According to PET-OMat-S+D3(BJ) (machine-learned potential), the (001) face of roterbärite (BiPdCuSe3) (slab thickness = 6.7 Å) has a specific surface energy of 0.49 J m-2.
According to HISS, a two-dimensional (2D) nanosheet of GeAs2 has an electron affinity χ of 3.68 eV.
According to r2SCAN, a neutral Si-site vacancy in In3RhLa3Si2 in P31m, #157 (27 atoms per supercell) has a mean radial shift ⟨Δr⟩ of the defect's first neighbours (negative if inward) of -0.010 Å and a largest displacement magnitude among host-lattice atoms of 0.097 Å.
According to PET-OMat-S (machine-learned potential), the (10-11) V4C3 surface in R-3m, #166 (slab thickness = 12.5 Å) has a specific surface energy of 3.27 J m-2.
According to HSE06+D3(BJ), a Sb-for-S substitution (site 1 of 3) in orpiment (As2S3) (1/24 substitution) (remark: doubtful) has a calculated largest spacing between adjacent energy levels near the Fermi level of 1.095 eV. Measurements on undoped As2S3 (monoclinic, P21/c) find a band gap of 2.5 eV.
At the PBEsol level, the (110) WYC2 surface in Pnma, #62 (slab thickness = 4.3 Å) shows a WF of 3.81 eV.
According to HSE06, Ga2NiLu3Ge3 in P-62m, #189 has a calculated bandgap energy of 0.00 eV.
According to WC, InRhCu10 in Cm (remark: doubtful: it includes the strain energy of another functional's geometry) has a formation energy from the elements of 0.02 eV per atom.
According to r2SCAN, the (010) ZnCa2NAs surface in P21/m, #11 (slab thickness = 7.6 Å) has a specific surface energy of 1.06 J m-2.
At the PET-MAD-S 1.6 (machine-learned potential) level, a neutral Si-site vacancy in Al4Pd2LaSi in P4/nmm, #129 (supercell size: 32 atoms, reference: pure elements) shows a formation enthalpy of 2.00 eV.
According to rMS-RPBEl, the (001) WP4 surface in C2/c, #15 (slab thickness = 10.9 Å) has a WF of 4.86 eV.
At the LDA level, the (010) Cd3PbSe2Te2 surface in Amm2, #38 (slab thickness = 5.0 Å) shows an ionisation energy of 5.35 eV.
At the PBEsol+D3 level, the (100) anti-K2NiF4-type K4OBr2 surface (slab thickness = 7.7 Å) shows a calculated bandgap energy of 1.00 eV.
At the mBEEF level, ordered Ta0.75Nb0.25 in P4/mmm, #123 shows a density of states N(E) averaged over approximately EF ± 0.4 eV of 1.342 states/eV per atom.
At the HISS level, the (11-20) CdScCsBr6 surface in P312, #149 (slab thickness = 10.5 Å) shows an electron affinity χ of 3.30 eV.
At the r2SCAN+D3(BJ)-ATM level, the (11-20) surface of ZrTa2WC4 in R3m (7.9 Å film) shows a calculated bandgap energy of 0.00 eV.